{"compound": "tetragonal V2Os3Al", "space_group": "P4/mmm", "method": "DFT-r2SCAN", "density ρ [g/cm3]": 14.35, "decomposition energy ΔEd (compound minus competing phases) [meV/atom]": 14, "energy of cohesion [eV per atom]": 6.70, "total density of states (TDOS) at EF [per eV per atom]": 0.60}
{"compound": "Ge2As2Te5", "space_group": "P-3m1", "method": "r2SCAN+rVV10", "V/N [Å³ per atom]": 27.4}
{"compound": "rhombohedral Co8Al16B", "space_group": "R-3m", "system": "NSP calculation", "method": "DFT-r2SCAN", "V/N [Å³ per atom]": 12.8}
{"compound": "rhombohedral Bi3InO6", "space_group": "R-3", "method": "DFT-HSE06", "computed E_gap [eV]": 3.50}
{"compound": "Y3GeN2", "space_group": "P63/mmc", "system": "no spin", "method": "r2SCAN+rVV10", "enthalpy of formation [eV per atom]": -1.58}
{"compound": "monoclinic BaCu3Si2", "space_group": "C2/m", "system": "(0 0 1) slab", "method": "DFT-r2SCAN", "E_surf [J/m²]": 0.60}
{"compound": "tetragonal LiCuIn2Se4", "space_group": "I-4", "method": "DFT-r2SCAN", "enthalpy of formation [eV per atom]": -0.80}
{"compound": "triclinic Ag8Cd4Si4Te7Se8S", "space_group": "P1", "method": "r2SCAN+rVV10", "bulk modulus [GPa]": 47}
{"compound": "orthorhombic CdSiAsP", "space_group": "I212121", "method": "DD-r2SCANH with spin-orbit coupling", "computed E_gap [eV]": 1.92}
{"compound": "tetragonal Eu4Sb2O", "space_group": "I4/mmm", "method": "r2SCAN+rVV10", "rigidity modulus [GPa]": 32, "Young's modulus [GPa]": 80}
{"compound": "Nb3VS6", "space_group": "P6322", "method": "DFT-r2SCAN", "enthalpy of formation [eV per atom]": -1.41}
{"compound": "orthorhombic BaMg2O3", "space_group": "Immm", "system": "NSP calculation", "method": "DFT-r2SCAN", "enthalpy of formation [eV per atom]": -2.88}
{"compound": "orthorhombic AIS", "system": "gap: HSE06, wavelength: 589, thickness: 500", "method": "r2SCAN with independent particles and HSE06's gap, at long wavelengths", "long-wavelength refractive index (IPA)": 2.45, "independent-particle birefringence Δn in the long-wavelength limit": 0.024, "measured": "AgInS2 (chalcopyrite, I-42d): refractive index 2.5"}
{"compound": "BaSrYWO6", "space_group": "P-1", "method": "r2SCAN+rVV10", "computed E_gap [eV]": 0.00}
{"compound": "cubic niobium metal", "space_group": "Im-3m", "method": "DFT-PBEsol", "bulk modulus [GPa]": 184, "measured": "bulk modulus 169 GPa (298 K, isothermal, ultrasonic)"}
{"compound": "monoclinic InRuO4", "space_group": "P21/c", "system": "neutral vacant O site, O-rich growth conditions", "method": "DFT-r2SCAN", "ΔEf [eV]": 2.89}
{"compound": "monoclinic In3AlN4", "space_group": "Cm", "system": "interstitial Mn atom", "method": "DFT-r2SCAN", "relaxation volume of one Mn interstitial [Å³]": 20.7, "ΔM_tot of the cell on adding one Mn atom [μB]": 4.05}
{"compound": "orthorhombic LaMg5Ga2", "space_group": "Immm", "method": "r2SCAN+rVV10", "net magnetic moment μ [μB/atom]": 0.00}
{"compound": "triclinic Al7RhW12O48", "space_group": "P1", "method": "DFT-HSE06", "computed direct gap Eg^dir [eV]": 4.11}
{"compound": "cubic SrCa3O4", "space_group": "Pm-3m", "method": "r2SCAN0", "V/N [Å³ per atom]": 14.6}
{"compound": "Cu2PdGa", "space_group": "P4/mmm", "method": "r2SCAN+rVV10", "net magnetic moment μ [μB/atom]": 0.00}
{"compound": "Sc3MgC", "space_group": "Pm-3m", "system": "(111) surface", "method": "DFT-r2SCAN", "E_surf [J/m²]": 1.63}
{"compound": "ThCr2Si2-type SmCo2Si2", "system": "(1 0 5) slab, NSP calculation", "method": "DFT-PBEsol", "workfunction [eV]": 3.60}
{"compound": "hexagonal LaHBr2", "space_group": "P63/mmc", "method": "DFT-HSE06", "computed E_gap [eV]": 4.89}